| crystal | symmetry | case | theory | calculated E$_{LUMO}$ − E$_{HOMO}$ [eV] |
|---|---|---|---|---|
| Mg3In2O6 | R3m | Pb substituting for In (5-fold site), 1 in 6 | hybrid DFT (HSE06) | 0.000 |
| Ga$_{3}$AlAsSb$_{3}$ | P1 | neutral Al vacancy (VAl), 32-atom simulation cell | hybrid DFT (HSE06) | 0.000 |
| In$_{4}$PAsSb$_{2}$ | P3m1 | Se on the As site (SeAs), site fraction 1/4 | hybrid DFT (HSE06) | 0.000 |
| In7Al28As12S2Sb21 | P1 | far pair | rev-vdW-DF2 | 0.000 |